surface reaction Mo(NH)F(ads) + H(ads) → Mo(NH)(ads) + HF(ads) on Mo/N-terminated β-Mo2N(001)
functional: harmonic transition-state theory on r2SCAN+rVV10//rev-vdW-DF2
remark: the same calculation in rev-vdW-DF2 missed its lab check on barriers; the program warned about an electronic state; the barrier may be far too high, as the path may not begin at the reactant's lowest pose
log10(k_rev/s⁻¹) at 300 °C, per site at unit coverages: 10.0

indium zinc oxide (amorphous, 1 In per 5 Zn), Zn atom (bonded to 4 O; 3.21 Å from the defect) at an O vacancy (charge +2; the missing O was bonded to 4 Zn; nearest metals Zn at 1.7 Å, Zn at 2.1 Å, Zn at 2.9 Å, Zn at 2.9 Å and Zn at 3.0 Å)
functional: DFT (r2SCAN)
remark: such values missed their lab check; a learned potential made the glass
⁶⁷Zn quadrupole coupling C_Q (eQV_zz/h): 20.6 MHz
EFG tensor asymmetry: 0.64

yttrium aluminum garnet (Y3Al5O12), Sb on the Al site (Sb_Al), on the 16a site with 6 O neighbours at a mean 1.92 Å
functional: r2SCAN with HSE06 band edges
zero-phonon line for hole capture in charge state 0: 3.85 eV
reorganisation energy λ for hole capture by a centre of charge 0: 1.26 eV
mean phonon energy Eph for capture of a hole by the 0 charge state: 69 meV
HR factor S, lower limit (h⁺ capture, charge state 0): 18.4
classical energy barrier for hole capture by multiphonon emission at charge 0: 1.33 eV
PL FWHM (300 K, hole capture, initial charge 0): 0.74 eV

SiO2 (amorphous, Si-CH3 coverage 4.1 nm⁻²), surface O atom (bonded to 2 Si; 2.8 Å below the adsorbate-free surface's top heavy atom) beside reacted Cl2 (split into CH3Cl (with CH3 from the slab, with no bond to the surface) and Cl (on Si)), coverage 0.69 per nm²
functional: r2SCAN+rVV10
remark: one small patch, and a learned potential made the glass; other products may be lower
r(O-Si): 1.61 Å

ZrGa2-type TiAl2, with the a axis shorter than b
functional: hybrid DFT (HSE06)
remark: not checked against measurements
total Fermi surface area, summed over both spins: 16.3 Å⁻²
Fermi velocity averaged over the Fermi surface: 6.45 ×10⁵ m/s
N(EF): 0.268 states/(eV atom)

low-density amorphous structure of InGaZnO4 at 5.24 grams per cubic centimetre, In atom (bonded to 4 O at 2.05 to 2.10 Å), defect-free, quenched sample 5
functional: HSE06 on r2SCAN geometries
remark: such values missed their lab check, which had only other elements; a learned potential made the glass
¹¹⁵In quadrupole coupling C_Q (eQV_zz/h): 321 MHz

pristine p(2×2)-reconstructed Si(100) with buckled dimers, F atom (bonded to S; one of 4 alike) of intact adsorbed SF4, coverage 0.85 per nm²
functional: r2SCAN ΔSCF on r2SCAN+rVV10 geometries
remark: not checked against measurements; at best metastable, as a reacted form is lower
EB(F 1s) − EB(F 1s of gaseous SF4, site bonded to S at 1.66 Å): -3.06 eV
initial-state part of the F 1s shift (relative to F bonded to S in gaseous SF4, 1.66 Å from its heavy neighbour): -0.31 eV
final-state (screening) part of the F 1s shift (relative to F bonded to S in gaseous SF4, 1.66 Å from its heavy neighbour): -2.75 eV

aqueous equilibrium [Cu(HO2)2(H2O)3] + HO2⁻ ⇌ [Cu(HO2)3(H2O)]⁻ + 2 H2O, ligand, in any protonation state: peroxide
functional: ωB97M-V/C-PCM//B3LYP-D4 with no outer waters
remark: the same calculation in ωB97M-V/SMD missed its lab check
log10 of the complex formation constant at 25 °C: 12.9